DFT results

Crystal & Space group & Case & Method & Remark & Result \\
\hline
metallic rhodium & - & - & DFT (PBE) & - & near-Fermi-level density of states (DOS, window half-width ≈ 0.4 eV) 1.377 states/eV per atom \\
Si8CGe7 & Amm2 & As substituting for Ge (site 2 of 4), 7.14% As & DFT (r2SCAN) & - & near-Fermi-level density of states (DOS, window half-width ≈ 0.4 eV) 0.071 states/eV per atom \\
TaNbO5 & #10 & As dopant on an O site (As_O) (site 5 of 6), As doping level: 5% & DFT (PBE) & - & max. atomic spin moment ms 0.307 μ_B \\
Na9SbP2 & Immm & - & DFT (PBEsol) & doubtful: the cell and its end members may not have kept one structure & mixing enthalpy with respect to Fm-3m Na3P and Fm-3m Na3Sb 8.193 meV atom⁻¹ \\
TiCoNi2Al2 & #38 & (010)-oriented surface, 4.0-Å-thick slab & DFT (r2SCAN) & - & surface energy 1.83 J m-2 \\
magnesium monoxide & - & neutral missing Mg atom (v_Mg), 32 atoms per supercell & DFT (PBE) & doubtful: the moment doesn't fit the electron count, so bands are partly filled on this k-mesh & total spin magnetic moment of the cell 1.857 μ_B; max. atomic spin moment ms 0.147 μ_B \\
α-ThSi2-type LaSi2 & I41/amd & - & DFT (PBE) & - & near-Fermi-level density of states (DOS, window half-width ≈ 0.2 eV) 0.501 states/eV per atom \\
Pt & Fm-3m & neutral Pt vacancy, 27-atom cell & DFT (r2SCAN) & - & near-Fermi-level density of states (DOS, window half-width ≈ 0.4 eV) 1.382 states/eV per atom \\